First-principles data

Q: What does HSE give for Sn_Ga near the a-HfO2/a-InGa3Zn2O8 interface (layer: amorphous InGa3Zn2O8, distance from interface 1: 2.6 Å, bonded atoms: 4 O) (remark: one site in one model; shallow levels aren't counted)?
A: The lowest-formation-energy charge state across the whole amorphous InGa3Zn2O8 band gap is 1 e.

Q: What does HISS give for Sn on La's site in hexagonal La2O3 [P-3m1] (net spin 1 μB at charge 0 and 0 μB at charge -1) (remark: one charge is never the lowest (negative U); such values missed their lab check)?
A: The vertical photoluminescence energy for electron capture at charge 0 is 1.19 eV and the vertical excitation energy from the defect level to the CBM, initial charge state -1 is 3.99 eV.

Q: What does r2SCAN+rVV10 give for single Pb atom on suspended single-layer 1H-MoTe2 with one V_Te in the top face (activated state for permeation through the membrane)?
A: The distortion energy of the sheet is 6.26 eV.

Q: What does r2SCAN+rVV10 give for Zn adatom at a close-packed Au(100) step (remark: this method missed its lab check on metal adatoms)?
A: The E_ads at the step foot (vs. free atom, negative = bound) is -2.209 eV.

Q: What does r2SCAN ΔSCF give for an O atom (neighbours Ga at 2.07 Å (which has 4 O), In at 2.16 Å (4 O), In at 2.18 Å (5 O), Zn at 2.18 Å (5 O); 2.15 Å from the defect) at an O vacancy (charge 0; the missing O was bonded to 2 In and 1 Ga; nearest metals In at 1.6 Å, Ga at 1.7 Å, In at 2.4 Å, Zn at 3.3 Å and In at 3.6 Å) in amorphous In-Ga-Zn oxide (In:Ga:Zn = 5:1:6) (remark: not checked against measurements; a learned potential made the glass; it may ionize in a larger cell)?
A: The O 1s chemical shift in binding energy, referenced to the average of all O sites in the defect-free film is 0.31 eV.

Task: estimate the r2SCAN-D4//ωB97X-D3(BJ) result for the reactant complex of the gas-phase abstraction Ti(CH3CH(CH3)O)4 + H → Ti(CH3CH(CH3)O)3(CH3C(CH3)O) + H2 (doublet state) (remark: not checked against measurements).
Answer: enthalpy minus the summed enthalpies of the isolated reactants, all at 298 K -2.9 kJ mol⁻¹

Task: estimate the ωB97M-V//ωB97X-D3(BJ) result for gaseous SiMe3(hfac) (name: (hexafluoroacetylacetonato)trimethylsilane).
Answer: contribution of carbon 2p atomic orbitals to the molecular orbital holding the excess electron in the relaxed anion 64 %, contribution of oxygen 2p atomic orbitals to the molecular orbital holding the excess electron in the relaxed anion 26 %, contribution of fluorine 2p atomic orbitals to the molecular orbital holding the excess electron in the relaxed anion 4 %, fraction of the relaxed anion's excess-electron orbital outside the occupied free-atom shells 4 % and RMS radius of the excess-electron orbital in the relaxed anion 2.0 Å

Task: estimate the GGA-PBEsol result for Ruddlesden-Popper Sr4Hf3O10 ((001) film at +2% biaxial strain, space group P21/c, the ideal Ruddlesden-Popper cell's axes a ≤ b, single domain at 0 K and fixed strain) (remark: not checked against measurements; the Ruddlesden-Popper cell can't hold tilts that may lower it).
Answer: lowest principal value of the static dielectric constant κ 18.8, middle eigenvalue of the static dielectric tensor 30.4 and largest principal static dielectric constant 54.8

Q: What does LAK on r2SCAN geometries give for an H atom (of a hydroxyl; nearest O at 0.966 and 2.23 Å; its O has Zn at 1.99 Å (which has 4 O), Zn at 2.03 Å (4 O), Zn at 2.31 Å (5 O)) at an O vacancy holding two H (charge +2; as one H on metal and a hydroxyl; the missing O was bonded to 4 Zn; nearest metals Zn at 1.9 Å, Zn at 1.9 Å, Zn at 2.3 Å, Zn at 2.9 Å and Zn at 3.1 Å) in amorphous oxide of Ga and Zn in the atomic ratio 1:5 (remark: such values missed their lab check, which had only other elements; a learned potential made the glass)?
A: The C_Q(²H) is 0.305 MHz and the η_Q is 0.06.

Q: What does r²SCAN give for the niobium interstitial in tetragonal tantalum nitride Ta4N5 [I4/m]?
A: The net Bader charge of niobium is 1.58 e, the Nb site moment, m(Nb) is 0 μ_B, the V_rel is 7.1 Å^3 and the minimum Nb-N distance is 2.21 Å.

Task: estimate the GGA-PBEsol result for Y,Ta-codoped polar orthorhombic Hf0.5Zr0.5O2 (Pca2₁) with 6.25% Y and 6.25% Ta on the cation sites ((001) film, -2% biaxial strain, Hf14Zr14Y2Ta2O64 SQS cell, homogeneous polarization switching via Pbcm with O crossing the cation planes) (remark: the same calculation in r2SCAN+rVV10 missed its lab check; real films switch at far lower fields).
Answer: intrinsic coercive field from the maximum slope of the switching path, forward 19.3 MV/cm and intrinsic coercive field from the maximum slope of the switching path, backward 19.7 MV/cm

Task: estimate the HSE06 on r2SCAN geometries result for an H atom (of a hydroxyl; nearest O at 0.983 and 1.74 Å; its O has Zn at 1.93 Å (which has 4 O), Zn at 1.94 Å (4 O)) at interstitial H (charge +1; as a hydroxyl; nearest metals Zn at 2.4 Å, Ga at 2.5 Å, Zn at 2.5 Å, In at 2.9 Å and In at 3.1 Å) in a-InGaZnO (In:Ga:Zn = 3:2:1) (remark: such values missed their lab check, which had only other elements; a learned potential made the glass).
Answer: C_Q(²H) 0.232 MHz and η_Q 0.09

Q: What does r²SCAN give for a vacancy of In next to interstitial H in InGaZnO4 [P2/m] (with its cations ordered, on the In site with 6 O neighbours at a mean 2.19 Å, net spin 1 μB at charge -1 and 0 μB at charge -2) (remark: such energies were too low in their lab check)?
A: The vertical photoluminescence energy for electron capture at charge -1 is 0.78 eV and the vertical photoionization energy for hole emission from charge state -1 is 1.01 eV.

Q: What does r2SCAN + one-dimensional multiphonon theory with HSE06 coupling give for the vacancy-beryllium pair (Va_N–Be_Ga) in α-GaN (N↑ − N↓ equivalent to 1 μB at q = +1 and 0 μB at q = 0) (remark: one charge is never the lowest (negative U); other routes probably dominate; such values missed their lab check badly, and real capture can be far faster)?
A: The direct nonradiative multiphonon electron capture cross section at T = 300 K, initial charge state +1 is 1.2e-16 cm² and the direct nonradiative multiphonon hole capture cross section at T = 300 K, initial charge state 0 is 7e-18 cm².

Task: estimate the HSE06-D3(BJ)//r2SCAN+rVV10 with a ωB97M-V cluster correction result for the etch step (*O)3SiF + HF(g) → (*O)2SiF2 + *OH (HF breaking the Si-O back bond) on amorphous SiO2 with 4.1 F per nm² (at the Si that starts bonded to F at 1.56, O at 1.61, O at 1.62 and O at 1.64 Å, whose 1.64 Å bond breaks, 1.45 nm² cell) (remark: r2SCAN+rVV10 missed its lab check on barriers; one patch of a glass that a learned potential made; one site of one small amorphous model; the surface is metastable, as it has a lower form).
Answer: reaction barrier measured from the adsorbed initial state 1.29 eV, relative TS energy (separated reactants = 0) 1.03 eV, back-reaction barrier 2.22 eV and overall activation energy (maximum energy increase from any state to any subsequent state) 1.29 eV

Task: estimate the ωB97M-V with measured sublimation enthalpies result for the reaction Ir(EtCp)(cod)(g) + 30 HCOOH(g) → Ir(s) + 45 CO(g) + 51/2 H2(g) + 15 H2O(g) (cod: 1,5-cyclooctadiene) (remark: this method missed its lab check).
Answer: ΔH_rxn(298 K) 29.45 eV

Q: What does r2SCAN ΔSCF on HSE06 geometries give for an In atom (bonded to 5 O at 2.07 to 2.19 Å; 2.7 Å from the defect's centre; 6.1 Å into the amorphous InGaZnO4 from the interface) at an O vacancy with added 2 H (charge +4; 6.3 Å into the amorphous InGaZnO4 from the interface) in a stack of Al2O3 on InGaZnO4 (both amorphous) (remark: atoms' shifts narrowly missed their lab check; one small model of the interface; includes a wider rearrangement of the stack; an unsure alignment; the passivant doesn't stay bonded at the defect)?
A: The In 3d XPS peak shift toward higher binding energy from the average position inside the amorphous InGaZnO4 before the defect is introduced is 0.72 eV.

Task: estimate the optB88-vdW//rev-vdW-DF2 result for the reaction Ni(dmap)* → Ni* + dmap* on Al-terminated Ni2Al3(10-11) (dmap: 1-dimethylamino-2-propoxide) (remark: this method puts whole depositions too far uphill).
Answer: reaction energy at infinite separation of the adsorbed species 0.18 eV

Task: estimate the RPBE//rev-vdW-DF2 result for the reaction TiI4* → TiI3* + I* on Si-terminated C54-TiSi2(111) precovered with 5.9 I per nm² (1.36 nm² surface supercell) (remark: the layer has a lower arrangement that the search missed; the surface itself rearranges; only an estimate, as no saddle converged; it binds differently on the clean surface; the clean surface's value is doubtful).
Answer: difference in gas-referenced transition-state energy between the covered and clean surfaces (covered − clean) 4.64 eV

Task: estimate the RPBE result for B diffusion along the coincidence interface of Rh(111) with N-terminated TiN(111) (matched at 16:13 surface cells, rotated by 13.9°, TiN strained by -0.4% and -0.4%) (remark: the same calculation in r2SCAN missed its lab check; an idealized interface).
Answer: segregation energy, E_seg, with respect to the most stable bulk site in Rh (negative for attraction) -0.17 eV

Task: estimate the r²SCAN result for an O atom (bonded to 1 In, 1 Ga and 1 Zn; 3.94 Å from the defect) at an O vacancy with two H 2.2 and 4.7 Å away (charge +2; as one H on metal and a hydroxyl; the missing O was bonded to 2 In, 1 Ga and 1 Zn; the metals nearest to the vacant site are Zn at 2.0 Å, Ga at 2.1 Å, In at 2.5 Å, In at 2.9 Å and Ga at 3.2 Å) in amorphous In-Ga-Zn oxide (In:Ga:Zn = 1:2:1) (remark: such values missed their lab check; a learned potential made the glass).
Answer: C_Q(¹⁷O) 4.67 MHz and η_Q 0.65

Q: What does PBEsol on rescaled r2SCAN geometries give for a free-standing wire, 1.32 nm across and running along [100], of cubic Sc-Al compound ScAl [Pm-3m] (24 atoms/cell, cell formula Al12Sc12) (remark: not checked against measurements)?
A: The formation energy per atom relative to the parent bulk crystal at 0 K is 0.584 eV atom⁻¹ and the effective surface energy γ_eff at 0 K (excess energy per nominal area) is 1.63 J m⁻².

Task: estimate the HSE result for an extra hydrogen atom in an interstitial position near the SiO2/SiC(11-20) boundary (4H polytype) (1.8 Å into amorphous SiO2 from interface 1, bonded to 1 O at charge +1 and to 1 O at charge -1, E_F at the VBM of 4H-SiC, relative to H2 molecules) (remark: one site in one model; the H stays a proton, with its electrons on the stack's own atoms; not checked against measurements).
Answer: formation energy, charge state 0 -0.49 eV and formation energy, charge state -1 0.99 eV

Task: estimate the HSE06 on r2SCAN geometries result for an O atom (bonded to 1 Ga and 2 Zn; 3.59 Å from the defect) at an O vacancy holding two H (charge +2; as one H on metal and a hydroxyl; the missing O was bonded to 3 In and 1 Zn; nearest metals In at 2.2 Å, In at 2.4 Å, Zn at 2.5 Å, In at 3.1 Å and In at 3.2 Å) in a-InGaZnO (In:Ga:Zn = 1:3:6) (remark: such values missed their lab check; a learned potential made the glass).
Answer: C_Q(¹⁷O) 5.66 MHz